First-principles data

At the DFT-r2SCAN level, rhodium monosilicide (space group P213) (remark: not checked against measurements) shows an area-normalized bulk ballistic conductance G_bal/A along [1-21] at 300 K of 0.0988 ×10¹⁵ S/m².